Simulation summary

Al2B2P3Sb (R3m)
functional: DFT (r2SCAN)
remark: without LO-TO splitting
highest zone-center phonon frequency: 747 cm-1

BiPb2Sr (P4/mmm), (110) biaxial strain, ε = +1.6%
functional: OFR2
volume: 31 Å³/atom

BiGaGe (R-3m)
functional: DFT (r2SCAN)
formation energy: 0.1 eV/atom

CMgScSnTi (Pmmm), +0.75% strain applied along the [010] axis
functional: HSE03
remark: without LO-TO splitting
highest zone-center phonon frequency: 585 cm-1

Ca5B3O9F (Cm), -1.5% uniaxial strain along [010]
functional: DFT (r2SCAN)
lowest optical phonon at the zone centre (negative if imaginary): 29.68 cm⁻¹
mean electronic relative permittivity: 2.793
long-wavelength refractive index (mean over directions): 1.671

V4CrFe (P4/mmm), +1% biaxial strain in the (001) plane
functional: DFT (PBEsol)
volume: 12 Å³/atom

Ag4Sb2Sr (R-3m)
functional: hybrid DFT (HSE06)
formation energy: -0.4 eV/atom

Ca2BiSbO6 (R-3), at 2 GPa
functional: DFT (r2SCAN)
lowest optical phonon at the zone centre (negative if imaginary): 126.0 cm⁻¹
mean electronic relative permittivity: 4.491
long-wavelength refractive index (mean over directions): 2.119
birefringence (extraordinary less ordinary index): -0.104